DFT results

Task: estimate the DFT-LDA result for a (001)-oriented Co4MgGe6 surface [I-42m] (4.3-Å-thick slab).
Answer: work function φ 4.88 eV

Task: estimate the GGA-PBEsol result for AlSr2BaO [P4/mmm].
Answer: V/N 28.1 A^3/atom